{"compound": "m-HfO2", "system": "yttrium–aluminum complex (Y_Hf–Al_Hf), charge -1, spin 1/2, about C1 symmetry, nucleus: Hf with 7 O at 2.07 to 2.21 Å, 3.17 Å from the atom with the most spin", "method": "DD-PBE0 on HSE06 geometries", "remark": "this charge is never the stable one", "site spin magnetisation (Voronoi-cell integration) [electrons]": -0.005}
{"compound": "ZnO(10-10) (wurtzite), fluorinated, 11.9 F per square nanometre", "system": "C atom (bonded to 3 H and C) of intact adsorbed EtSH, adsorbed at a surface density of 0.75 × 10¹⁴ per cm²", "method": "PBEsol ΔSCF on r²SCAN+rVV10 geometries", "remark": "not checked against measurements; the surface is metastable, as it has a lower form; a bond of the surface opens", "C 1s BE shift referenced to C with 3 H and one C as bonded neighbours in ethanethiol vapour [eV]": 0.39}
{"compound": "rhombohedral LaAlO3", "space_group": "#167", "system": "cobalt atom occupying an aluminum lattice site (Co_Al), total magnetic moment 1 μB for q = +1 and 0 μB for q = 0", "method": "DD-r²SCAN", "remark": "a lower electronic state was found", "(1+/0) charge transition level above the VBM [eV]": 1.29, "(1+/0) charge transition level below the CBM [eV]": 4.95}
{"compound": "a parallel bilayer of MoGe2N4 sliding from AbBcBbA BcCaCcB to AbBcBbA CaAbAaC stacking", "system": "sites lettered from the bottom, anions in capitals", "method": "optB86b-vdW", "remark": "not checked against measurements", "formation energy of a shear domain wall within the FK model [eV/nm]": 1.548, "tensile domain wall energy (Frenkel-Kontorova model) [eV/nm]": 2.647, "domain wall width w_tensile (FK model) [nm]": 10.46}
{"compound": "alpha-Al2O3", "space_group": "R-3c", "system": "C on Al's site next to Y on Al's site, charge +2, C1 symmetry, local vibrational mode: the highest of 3", "method": "PBEsol at r²SCAN's lattice", "remark": "its lab check passed, but had no case like this", "ω_harm [cm-1]": 1422}
{"compound": "Ru(10-10) whose terrace holds 1.1 Cl atoms per nm²", "system": "etch step *RuCl3 + *Cl → RuCl4(g) (the Ru is an adatom, and takes Cl from the terrace), 0.92 nm² surface cell", "method": "RPBE//r²SCAN+rVV10", "remark": "not checked against measurements; its electronic state is in doubt; r2SCAN+rVV10's magnetism here may be an artefact", "energy barrier [eV]": 0.54, "E_a,rev (from the adsorbed products) [eV]": -0.02}
{"compound": "alpha-quartz GeO2", "system": "hydrogen–hafnium complex (H_i–Hf_Ge), spin-1/2 center with charge 0 and roughly C1 symmetry", "method": "DD-PBE0 on HSE06 geometries", "remark": "this charge is never the stable one", "total germanium spin population [electrons]": 0.46, "total hydrogen spin population [electrons]": 0.02, "total hafnium spin population [electrons]": 0.06, "total oxygen spin population [electrons]": 0.47}
{"compound": "amorphous In-Ga-Zn oxide (In:Ga:Zn = 10:1:1)", "system": "In atom (bonded to 5 O; 3.09 Å from the defect) at interstitial H (charge -1; as H on metal; nearest metals In at 1.9 Å, In at 2.2 Å, Ga at 2.9 Å, Zn at 2.9 Å and In at 3.1 Å)", "method": "DFT-r2SCAN", "remark": "not checked against measurements; a learned potential made the glass; usually not the lowest form at this charge; without the cell's charged background, about 0.2 eV higher per unit of positive charge; with the core hole its sign may differ", "initial-state chemical shift of the In 1s binding energy from its mean in the defect-free film [eV]": 0.11, "In 1s BE shift (initial state only, same atom, defective minus pristine) [eV]": 0.06}
{"compound": "near-interface Ga dangling bond (3 × N back bonds) with SH added, SiO2 on polar GaN faces", "system": "d = 0.6 Å into GaN, interface 1: Ga-polar GaN(0001)/SiO2", "method": "DFT-HSE06", "remark": "one site in one model; the site was built around H, so may be tight; a lower structure may be missing; the passivant also bonds to other atoms; a nearby site is lower; a lower state of another sort isn't counted; its depth differs with its charge; not checked against measurements", "binding energy with respect to a gas-phase SH radical, positive when bound, with charge q = +1 before and after [eV]": 0.06, "binding energy with respect to a gas-phase SH radical, positive when bound, with charge q = 0 before and after [eV]": 2.77, "E_b (>0 bound, free SH radical reference) at midgap E_F of GaN [eV]": 1.45, "energy released on binding a free SH radical, E_F at the CBM of GaN [eV]": 2.77}
{"compound": "non-crystalline In-Zn oxide of metal composition In:Zn = 2:1", "system": "O atom (neighbours Zn at 1.96 Å (which has 4 O), In at 2.18 Å (5 O), In at 2.19 Å (6 O), In at 2.20 Å (5 O); 2.42 Å from the defect) at an O vacancy (charge +2; the missing O was bonded to 2 In and 2 Zn; nearest metals Zn at 2.1 Å, In at 2.4 Å, Zn at 2.5 Å, In at 2.7 Å and In at 3.2 Å), 1 eV broadening, energies calibrated against the measured ZnO peak", "method": "r²SCAN with a full core hole", "remark": "not checked against measurements; a learned potential made the glass", "oxygen K-edge photoabsorption cross section at peak 1 of 3 [Mb]": 0.84, "O K-edge absorption cross section at the 2nd of 3 peaks [Mb]": 0.80, "O K-edge XANES peak cross-section (peak 3 of 3) [Mb]": 0.87}
{"compound": "gas-phase reaction Ru(C2H5)Cp(CO)2 + Si(OH)2(OSiH3)2 → Ru(OSi(OH)(OSiH3)2)Cp(CO)2 + C2H6", "system": "second reactant: a molecular model of a geminal silanol; surface modeled: silica", "method": "r²SCAN-D4//ωB97X-D3(BJ)", "remark": "not checked against measurements; DFT didn't confirm the whole path", "enthalpy of the singlet transition state for step 1 of 2 relative to the separated reactants at 298 K [kJ/mol]": 118.1}
{"compound": "Al3Sc", "space_group": "#221", "system": "Cu replacing Al at the coherent twin interface with (111) twin plane, mirror-type twin boundary", "method": "r²SCAN (VASP)", "V_rel (far from the fault) [Å3]": -3.8}
{"compound": "gas-phase silyl group transfer between Mo(CH2CHCH2)4 and Si2H6 producing Mo(CH2CHCH2)3(SiH3) and SiH3CH2CHCH2", "method": "ωB97X-D3(BJ)", "S(products) − S(reactants) at 298 K and 1 bar [J/(mol K)]": 63.2, "ΔZPE_rxn [kJ/mol]": -7.1}
{"compound": "hexagonal BN", "system": "boron–boron complex (B_N–B_N), experimental lattice parameters, q = +1, S = 1/2, approximately Cs symmetry", "method": "PBEsol on HSE06 geometries", "total boron spin population [electrons]": 0.55, "total nitrogen spin population [electrons]": 0.45}
{"compound": "non-crystalline Ga-Zn oxide of metal composition Ga:Zn = 1:2", "system": "Zn atom (bonded to 4 O; 3.98 Å from the defect) at an O vacancy holding one H (charge +1; as H on metal; the missing O was bonded to 4 Zn; nearest metals Zn at 1.7 Å, Zn at 1.9 Å, Zn at 2.1 Å, Zn at 2.4 Å and Zn at 3.4 Å)", "method": "DFT-r2SCAN", "remark": "not checked against measurements; a learned potential made the glass; without the cell's charged background, about 0.2 eV higher per unit of positive charge; with the core hole its sign may differ", "initial-state chemical shift of the Zn 1s binding energy from its mean in the defect-free film [eV]": 0.30, "Zn 1s BE shift (initial state only, same atom, defective minus pristine) [eV]": 0.13}
{"compound": "TiN", "space_group": "#225", "system": "antimony diffusing by the vacancy mechanism, N-site substitutional–vacancy pair, vacancy also on the N site", "method": "DFT-r2SCAN", "remark": "not checked against measurements; activation energies built on it missed their lab check", "migration barrier in all three dimensions [eV]": 3.16, "maximum saddle-point energy of the dopant-moving jumps, with the lowest dopant–vacancy pair as zero [eV]": 2.23}
{"compound": "OH-terminated α-cristobalite SiO2(101), 4.9 single SiOH/nm²", "system": "reaction O-Mn(iPr-amd)* + NH3 → O-Mn(NH2)* + HiPr-amd (co-reactant's ligand exchange; following O-H* + Mn(iPr-amd)2 → O-Mn(iPr-amd)* + HiPr-amd; the grafted Mn is bonded to one O and one OH of the surface; iPr-amd = N,N'-diisopropylacetamidinato), 1.63 nm² surface cell", "method": "r²SCAN+rVV10", "d(H–N) at the TS (bond formed) [Å]": 1.19, "d(Mn–N) at the TS (bond formed) [Å]": 2.05, "d(N–H) at the TS (bond cleaved) [Å]": 1.44, "transition-state interatomic distance of the Mn–N bond broken in the reaction, smaller of two values [Å]": 2.13, "transition-state interatomic distance of the Mn–N bond broken in the reaction, larger of two values [Å]": 2.86, "lower limit of the transition-state imaginary frequency [cm-1]": 604}
{"compound": "ZrSiO4", "space_group": "I41/amd", "system": "Cu on Si's site", "method": "DFT-r2SCAN", "remark": "the spin is unsure", "number of unpaired electrons per defect of charge 0": 3, "number of unpaired electrons per defect of charge -1": 2, "number of unpaired electrons per defect of charge -2": 1, "number of unpaired electrons per defect of charge -3": 0.0, "μ_Cu in the PAW sphere at defect charge state q = 0 [μB]": 1.08, "μ_Cu in the PAW sphere at defect charge state q = -1 [μB]": 0.95}
{"compound": "the reaction Al(CH3CH(CH2)CH3)(Cp)* → Al(Cp)* + CH3CH(CH2)CH3* on Al/Ir-terminated IrAl(110)", "method": "harmonic transition-state theory on rev-vdW-DF2", "remark": "this method missed its lab check on barriers; an adsorbate's ring lies on the surface, and has nearly left its metal; the barrier may be far too high, as the top wasn't joined to the reactant; no saddle, as the path falls straight to the products", "log10(k_1/s⁻¹), forward step, T = 200 °C": 0.3, "log10(k_1/s⁻¹), forward step, T = 300 °C": 2.7, "log10(k_1/s⁻¹), forward step, T = 400 °C": 4.3}
{"compound": "amorphous 1:3:6 indium-gallium-zinc oxide", "system": "Zn atom (bonded to 4 O at 1.93 to 2.03 Å), undefected host, quenched structure no. 6", "method": "DFT-r2SCAN", "remark": "such values missed their lab check; a learned potential made the glass", "⁶⁷Zn quadrupolar coupling constant C_Q [MHz]": 26.5, "EFG asymmetry parameter η": 0.56}
{"compound": "Ge dangling bond (backed by two Ge and one Si) with added NH2 near the interface of SiO2 on relaxed Si0.25Ge0.75(001)", "system": "0.5 Å deep in Si0.25Ge0.75, measured from interface 2", "method": "DFT-r2SCAN", "remark": "one site in one model; this method missed its lab check", "d(N-H), q = 0 [Å]": 1.011, "harmonic N–H stretching wavenumber in charge state 0 [cm-1]": 3580, "anharmonically corrected N-H stretching frequency, q = 0 [cm-1]": 3442, "N-D stretch frequency in the harmonic approximation, charge state 0 [cm-1]": 2616, "anharmonic N-deuterium stretching vibrational frequency in the 0 charge state [cm-1]": 2541}
{"compound": "zinc-blende GaP", "space_group": "F-43m", "system": "Cd on Ga's site next to Cd on Ga's site, in its lowest form at each charge", "method": "DD-r²SCAN", "remark": "the pair may not be bound; not checked against measurements", "algebraically smallest eigenvalue of P_ij, the elastic dipole tensor, in the -2 charge state with E_F at the valence-band edge (positive if the crystal expands) [eV]": 9.8, "intermediate principal component of the defect elastic dipole in charge state -2, Fermi energy at the valence-band maximum, positive for a defect that expands the host [eV]": 10.6, "largest elastic dipole eigenvalue at charge -2, Fermi energy at the valence-band maximum (positive if the lattice expands) [eV]": 11.2}
{"compound": "amorphous In-Ga-Zn oxide (In:Ga:Zn = 3:1:1)", "system": "O atom (bonded to 2 In and 1 Ga at 1.81 to 2.15 Å), defect-free, quenched sample 5", "method": "HSE06 on r²SCAN geometries", "remark": "such values missed their lab check; a learned potential made the glass", "C_Q (e²qQ/h) of ¹⁷O [MHz]": 6.03}
{"compound": "Co", "space_group": "P63/mmc", "system": "F trapped at a vacancy, ferromagnetic, F next to 9 Co, including the vacancy's formation, F taken from HF with release of H2", "method": "PBEsol on rescaled RPBE geometries", "remark": "not checked against measurements", "E_sol (no ZPE) [eV]": 3.73, "energy of solution E_sol corrected for zero-point vibrations using RPBE frequencies [eV]": 3.64}
{"compound": "non-crystalline In-Zn oxide of metal composition In:Zn = 1:1", "system": "Zn atom (bonded to 4 O at 1.91 to 2.10 Å), undefected host, quenched structure no. 7", "method": "DFT-r2SCAN", "remark": "such values missed their lab check; a learned potential made the glass", "⁶⁷Zn quadrupolar coupling constant C_Q [MHz]": 25.0, "EFG asymmetry parameter η": 0.67}
{"compound": "gaseous GaClBr", "system": "name: bromochlorogallium", "method": "G0W0@ωB97X-D3(BJ)//ωB97X-D3(BJ)", "remark": "not checked against measurements", "negative of the energy of occupied level 1 relative to vacuum, counted from the highest, degenerate levels grouped [eV]": 9.1, "negative of the energy of occupied level 2 relative to vacuum, counted from the highest, degenerate levels grouped [eV]": 11.1, "negative of the energy of occupied level 3 relative to vacuum, counted from the highest, degenerate levels grouped [eV]": 11.3, "negative of the energy of occupied level 4 relative to vacuum, counted from the highest, degenerate levels grouped [eV]": 12.1, "negative of the energy of occupied level 5 relative to vacuum, counted from the highest, degenerate levels grouped [eV]": 12.3, "negative of the energy of occupied level 6 relative to vacuum, counted from the highest, degenerate levels grouped [eV]": 13.0}
{"compound": "a-Al2O3 between tungsten (110) contacts", "system": "model's 4 W atoms bonded to six W and two O in the electrode in a stack", "method": "PBEsol on r²SCAN geometries", "remark": "atoms' shifts narrowly missed their lab check; one small model of the interface; the stack has a lower, rebuilt form", "mean initial-state W 4f BE shift vs. the mean BE inside the electrode [eV]": 0.40, "minimum W 4f initial-state CLS with respect to the average line position in the electrode interior [eV]": 0.28, "maximum W 4f initial-state CLS with respect to the average line position in the electrode interior [eV]": 0.52}
{"compound": "Rh in place of one Pd atom 3.9 Å below the Pd(100) surface", "method": "BEEF-vdW on rescaled rev-vdW-DF2 geometries", "remark": "the same calculation in rev-vdW-DF2 missed its lab check on pure metals", "substitutional formation energy E_form (Rh supplied by solid rhodium, Pd removed to solid palladium) [eV]": 0.28}
{"compound": "Al8Mo3", "space_group": "#12", "system": "native molybdenum interstitial (Mo_i), cell_angle_beta 101", "method": "PBEsol + transition-state theory with r²SCAN vibrations", "remark": "the same calculation in r2SCAN missed its lab check on diffusion in compounds; its lowest form is Mo on Al's site plus Al interstitial; a lower path may exist; the path runs obliquely to this direction", "lg D of the migrating defect in the [001] direction (c axis), D in cm² s⁻¹, 300 °C": -11.5}
{"compound": "zinc-blende ZnS", "system": "vacancy–silver complex (V_S–Ag_Zn), defect charge of +1", "method": "DFT-r2SCAN", "remark": "such values missed their lab check, which had only other elements", "ΔE_B(S 2p) relative to the perfect crystal (initial state, mean of 3 atoms 3.0 Å from the defect centre) [eV]": -0.04, "ΔE_B(Zn 2p) relative to the perfect crystal (initial state, mean of 3 atoms 3.6 Å from the defect centre) [eV]": 1.05, "ΔE_B(S 2p) relative to the perfect crystal (initial state, mean of 4 atoms 4.1 Å from the defect centre) [eV]": 0.55, "ΔE_B(Zn 2p) w.r.t. perfect bulk (initial-state approx., 1 atom, 4.6 Å from defect center) [eV]": 0.10, "ΔE_B(Zn 2p) relative to the perfect crystal (initial state, mean of 2 atoms 4.7 Å from the defect centre) [eV]": 0.10, "ΔE_B(S 2p) relative to the perfect crystal (initial state, mean of 3 atoms 5.0 Å from the defect centre) [eV]": 0.62}
{"compound": "Mo", "space_group": "Im-3m", "system": "randomly placed Ir atoms on Mo sites, 12.0 per 100 lattice sites", "method": "DFT-PBEsol", "d_min(Ir–Ir) [Å]": 2.65, "shortest Ir–Mo distance [Å]": 2.52, "d_min(Mo–Mo) [Å]": 2.54}
{"compound": "O3 adsorbed on GaN(10-10) carrying a single NH2 on every top-layer Ga and a single H on every top-layer N", "system": "coverage 1.01 per nm², reacted: split into NOH2 (with NH2 from the surface, unbound) and O2 (on Ga), 1 O-O bond opened", "method": "rev-vdW-DF2//r²SCAN+rVV10", "remark": "not checked against measurements; other products may be lower", "reactive adsorption energy relative to the gas-phase molecule (negative = exothermic) [eV]": -1.54}